crystal  space group  functional  result
Ag5Au intermetallic  P4/mmm  r2SCAN meta-GGA  ε′(633 nm) -17; absorptive part ε2 of the complex permittivity for 633 nm light 1.5
tin antimonide (SnSb)  I4mm  r²SCAN+rVV10  bulk modulus 50 GPa
calcium protactinium sulfide Ca2PaS4  Pbam  r2SCAN meta-GGA  electron effective mass 4.80 m_e
C4H16B2N2  P-1  HSE06 hybrid DFT  theoretical VBM–CBM gap 6.87 eV
Mg5PdCu4  P4/mmm  r2SCAN meta-GGA  minimum magnesium–copper bond distance d_min 2.70 angstrom; minimum magnesium–palladium bond distance d_min 2.72 angstrom
lanthanum copper germanide LaCuGe3  P2/m  r2SCAN meta-GGA  cell volume per atom 20.1 Å³/atom
yttrium silver gold silicide YAgAuSi2  I-4m2  r2SCAN meta-GGA  average interband ε₂ between 800 and 2500 nm 28
lanthanum nickel germanide La3NiGe3  C2/m  r2SCAN meta-GGA  cell volume per atom 24.1 Å³/atom
C24H36N2NiO8  P1  r²SCAN+rVV10  convex hull distance ΔE_hull 135 meV/atom; cohesive energy 4.65 eV per atom; crystal density 1.47 g/cm3
LiMgPdSb  F-43m  r2SCAN meta-GGA  plasma energy ħω_p 2.25 eV; vF,rms 5.79 ×10⁵ m/s; ρ·λ 62.5 ×10⁻¹⁶ Ω m²
Sc2RuSi2  C2/m  r2SCAN meta-GGA  scandium 3d density of states at the Fermi energy per eV per scandium atom 0.80; ruthenium 4d density of states at the Fermi energy per eV per ruthenium atom 0.53; silicon 3p density of states at the Fermi energy per eV per silicon atom 0.20
C32H36N8O2Tl2  P-1  r²SCAN+rVV10  stiffness coefficient c11 27.7 GPa; stiffness coefficient c12 8.0 GPa; stiffness coefficient c13 4.9 GPa; stiffness coefficient c22 16.9 GPa; stiffness coefficient c23 10.9 GPa; stiffness coefficient c33 28.2 GPa
potassium terbium oxide KTbO2  R-3m  r2SCAN meta-GGA  K 3p orbital occupancy per atom 6.0; potassium 3p band centre (filled states only, valence band top at zero) -12.19 eV; Tb 5d orbital occupancy per atom 1.3; terbium 5d band centre (filled states only, valence band top at zero) -1.59 eV; O 2p orbital occupancy per atom 5.0; oxygen 2p band centre (filled states only, valence band top at zero) -1.05 eV
Mn4GaC2As  P-6m2  r2SCAN meta-GGA  cell volume per atom 11.4 Å³/atom
Sc3HfPd4 intermetallic  R-3m  r2SCAN meta-GGA  unscreened intraband plasma energy 5.10 eV; smallest principal value of unscreened ħω_p 4.76 eV; energy of the lowest plasmon mode 11.10 eV; negative of the ratio of the real to the imaginary part of the permittivity at 633 nm 0.81; solar absorptivity of the opaque material 39 %; daylight transmittance of a 10 nm film 58 %
iron orthovanadate (FeVO4)  P-1  r²SCAN+U+rVV10 shifted to the HSE06 gap  refractive index at 589 nm for light polarized at 47° to a 2.29; n(589 nm) at 36° from the b axis 2.35; n(589 nm) at 36° from c 2.43